rev-vdW-DF2 predicts that the reaction Ir(MeCp)(cod)* → Ir(cod)* + (MeCp)* on Ir(111) precovered with 5.0 O per nm² (1.61 nm² cell, cod: 1,5-cyclooctadiene) (remark: the barrier may be too high, as the path starts above the reactants' lowest state; the saddle is mainly another motion than the bond's breaking) has a TS Ir···C distance (bond cleavage) of 2.26 angstrom, a modulus of the imaginary harmonic frequency of the transition structure on a rigid slab of 47 cm^-1, a Bader charge on the adsorbate in the transition state (net) of 0.58 e and a ZPE correction to Ea,fwd of -0.14 eV.